- Cu₃NbSe₂Te₂ in Cmm2: r2SCAN+rVV10 K/G 1.55, v_l 3.52 km s⁻¹, shear sound velocity 2.07 km s⁻¹, mean sound velocity v_m 2.30 km s⁻¹, Debye temperature 237 K, minimum lattice thermal conductivity 0.51 W/(m·K)
- HO₆RbV₂ in C2/c: r2SCAN hole eff. mass (19° from bc-plane normal) 7.3 m_e, hole mass 19° off the c-axis 26 m_e, hole eff. mass (b direction) 48 m_e
- InPd₄Sc₃ in R3̄m: r2SCAN R(450 nm) 27 %, R(550 nm) 35 %, R(633 nm) 52 %, R(650 nm) 56 %
- SrNbSbO6 in P-31c: r2SCAN O 2p orbital occupancy per atom 5.0, O 2p-band center vs. VBM (occupied states) -1.68 eV
- Ca₂Cu₃Ge₄Rh in P4̄m2: r2SCAN ε_2^inter(0.5 eV) 56, ε_2^inter(0.75 eV) 40, ε_2^inter(1 eV) 36, ε_2^inter(1.25 eV) 33, ε_2^inter(1.5 eV) 20, ε_2^inter(2 eV) 9.9
- C9H9ClO3 in P21: r2SCAN+rVV10 hole eff. mass (b direction) 1.9 m_e, hole effective mass along [100] 3.0 m_e, hole effective mass m_h* normal to the (001) plane 24 m_e
- C₁₆H₁₄N₂O₃S₂ in P1̄: r2SCAN+rVV10 electron effective mass m* 20.00 m_e
- Cd₂GaLiS₄ in I4̄2m: r2SCAN bulk modulus B_0 52 GPa
- Br₆Cs₂GeSr in Fm3̄m: HSE06 calculated band gap 4.03 eV
- Ni₄Sc₃Si₄ in Immm: r2SCAN Sc 3d orbital occupancy per atom 2.0, DOS-weighted average of E − E_F over occupied Sc 3d states -2.35 eV, Ni 3d orbital occupancy per atom 8.9, DOS-weighted average of E − E_F over occupied Ni 3d states -2.33 eV, Si 3p orbital occupancy per atom 3.2, DOS-weighted average of E − E_F over occupied Si 3p states -3.39 eV
- C10H9N3OS in P-1: r2SCAN+rVV10 shear modulus 4.9 GPa, Young's modulus 13.0 GPa, negative ratio of transverse to axial strain 0.32, volumetric mass density 1.50 g/cm³, incompressibility K 10.4 GPa, universal anisotropy index A^U 4.0
- RbRh5S8 in C2/m: r2SCAN mean net atomic charge of Rb from Bader analysis 0.84 e, mean net atomic charge of Rh from Bader analysis 0.61 e, mean net atomic charge of S from Bader analysis -0.49 e